First-principles data

clean Ru(0001) surface, HfI4 adsorbed on a full inhibitor layer of pyridine (bound by pyridine → pyridine*; 2.5 per nm²), less one molecule per cell,, in-plane cell area 1.57 nm² by r2SCAN+rVV10 (remark: the inhibitors move aside, over an unknown barrier) => shortest adsorbate–surface Hf–Ru distance (Hf of the adsorbate, Ru of the surface) 2.48 Å, vertical distance of the precursor's Hf above the undisturbed layer's highest heavy atom -0.1 Å, q_Bader of the adsorbed molecule -0.16 e